DFT results

With DFT (PBEsol), we obtain for LaB6 [#221] (at p = 10 GPa) a theoretical band gap of 0.00 eV.